Calculated properties

Formula	Case	Functional	Remark	Result
(110) surface of germanium with every outermost atom terminated by a single hydrogen atom	etch step (*Ge)(*GeH)2Ge(OCH3) + H2O(g) → (*Ge)(*GeH)Ge(OCH3)(OH) + *GeH2 (H2O breaking the Ge-Ge chain bond), supercell cross-section 1.36 nm²	transition-state theory on r2SCAN+rVV10	this method missed its lab check on barriers	log₁₀ of the barrier-crossing rate (s⁻¹ per free site) from the gas phase at 25 °C and 1 Torr -25.7; log₁₀ of the barrier-crossing rate (s⁻¹ per free site) from the gas phase at 250 °C and 1 Torr -13.7; log₁₀ of the barrier-crossing rate (s⁻¹ per free site) from the gas phase at 600 °C and 1 Torr -7.1; base-10 logarithm of the first-order rate constant in s⁻¹ for reaction of the adsorbed reactant at 25 °C -20.5; base-10 logarithm of the first-order rate constant in s⁻¹ for reaction of the adsorbed reactant at 250 °C -6.9
α-cristobalite SiO2(101) with 4.9 single silanols per nm²	reaction O-AlEt2* + H2 → O-AlHEt* + C2H6 (co-reactant's ligand exchange; following O-H* + AlEt3 → O-AlEt2* + C2H6; the grafted Al is bonded to one O and one OH of the surface), 1.63 nm² cell	transition-state theory on rev-vdW-DF2//r2SCAN+rVV10	r2SCAN+rVV10 missed its lab check on barriers	log10 of the barrier-crossing rate in s⁻¹ per vacant site from the gas phase at 100 °C and 1 Torr -16.0; log10 of the barrier-crossing rate in s⁻¹ per vacant site from the gas phase at 200 °C and 1 Torr -11.5; log10 of the barrier-crossing rate in s⁻¹ per vacant site from the gas phase at 300 °C and 1 Torr -8.6; log10 of the barrier-crossing rate in s⁻¹ per vacant site from the gas phase at 400 °C and 1 Torr -6.6